Simulation summary

[r2SCAN] Pt2Ni6LaCaB2 (P6/mmm): enthalpy of formation = -0.49 eV per atom
[r2SCAN] Pr2LaN3 (Immm) (remark: 4f levels left out): computed minimum direct band gap = 0.21 eV
[r2SCAN] RhCoY4 (C2/c): second-order elastic constant C44 = 14.5 GPa, second-order elastic constant C55 = 26.5 GPa, second-order elastic constant C66 = 4.1 GPa, second-order elastic constant C15 = 3.3 GPa, second-order elastic constant C25 = 12.2 GPa, second-order elastic constant C35 = 1.7 GPa
[r2SCAN] PdNiY (Imma): minimum Ni–Ni interatomic distance = 2.56 Å, dNN(Ni–Pd) = 2.61 Å, dNN(Y–Ni) = 2.98 Å
[r2SCAN+U+rVV10] cesium tetrachloromanganate(II) (P2_1/m): VB1–VB2 splitting in the spin channel of the VBM = 0.22 eV
[r2SCAN] RhRuMoW (Pmmm): real part of the dielectric constant at a wavelength of 633 nm = -4.1, dielectric loss factor ε″ at 633 nm wavelength = 38
[r2SCAN shifted to the HSE06 gap] ZrSr7N6 (Pbcn): computed absorption edge offset above Eg = 0.34 eV, optical absorption edge at 10 μm⁻¹ (direct transitions only) = 3.08 eV, direct optical absorption coefficient α at λ = 589 nm = 0.34 per μm, ideal solar cell efficiency for a 0.5 μm thick absorber with direct absorption only = 15.7 %
[r2SCAN] Ga2ZnAg4 (Immm): real part of the dielectric constant at a wavelength of 633 nm = -21, dielectric loss factor ε″ at 633 nm wavelength = 17